- thermal ALD of rhodium films on Rh(111) from RhH(CO)4, with H2O as the second reactant, doses: 10 Pa for 2 s then 100 Pa for 10 s, with 5 s purges: a mean-field microkinetic model on optB88-vdW//rev-vdW-DF2 (worse than guessing on published processes) (remark: this model missed its lab check; the model has no sink for the precursor's carbon, so any that stays limits growth; unlimited, CVD-like growth from an endless supply of gas) net Rh growth per cycle (100 °C) 24 atoms/nm², net Rh growth per cycle (200 °C) 16000 atoms/nm², net Rh growth per cycle (300 °C) 150000 atoms/nm², net Rh growth per cycle (400 °C) 140000 atoms/nm²